crystal & symmetry & method & result \\
\hline
NiZr3Sc3Te2 & P-62m, no. 189 & r²SCAN & distance between the nearest zirconium and nickel atoms 2.61 Å; distance between the nearest scandium and tellurium atoms 3.02 Å \\
GaSe2 & P-1, no. 2 & r2SCAN+rVV10 & DOS effective mass m*_DOS (holes) 4.2 mₑ; effective DOS Nv (T = 300 K) 2.2e+20 cm⁻³; VB1–VB2 splitting 1.00 eV \\
CrNaK2F6 & Fm-3m, no. 225 & r2SCAN+U & saturation magnetisation μ_0M_s 0.25 T \\
ZnCaBaF6 & Imma, no. 74 & r²SCAN & distance between the nearest zinc and fluorine atoms 1.99 Å; distance between the nearest calcium and fluorine atoms 2.27 Å; distance between the nearest barium and fluorine atoms 2.68 Å \\